According to PBEsol, Mn substituting for Cu at the Σ5 (210)[001] symmetric tilt grain boundary in fcc Cu (one Mn atom per 0.14 nm² of boundary, pulled along its normal at 0 K with the lateral lattice held, 30-site bicrystal 3.6 Å across at its narrowest with boundaries 12 Å apart, strain counted from the clean bicrystal's length, tension positive) (remark: not fully relaxed) has a normal stress at 23.25% elongation of 14.0 GPa and a normal stress at 24% elongation of 13.9 GPa.